Simulation summary

La4MgBi2 [I-42d, No. 122] was studied in r2SCAN, where its crystal density equals 6.79 g/cm3, its formation energy with respect to competing phases equals 135 meV/atom, its cohesive energy E_c equals 3.82 eV per atom and its DOS at the Fermi level equals 0.95 per eV per atom.